DFT results

An In atom (bonded to 5 O; 3.74 Å from the defect) at interstitial H (charge -1; as a hydroxyl; nearest metals Ga at 2.5 Å, In at 2.7 Å, Zn at 3.0 Å, In at 3.4 Å and In at 3.5 Å) in amorphous InGaZnO4 (cooled at 270 K/ps) was studied in LAK on r2SCAN geometries (remark: such values missed their lab check, which had only other elements; a learned potential made the glass; it may ionize in a larger cell; metals trap two of the electrons, and in HSE06 such forms are almost never as stable as charge +1), where its quadrupole coupling C_Q of ¹¹⁵In equals -232 MHz.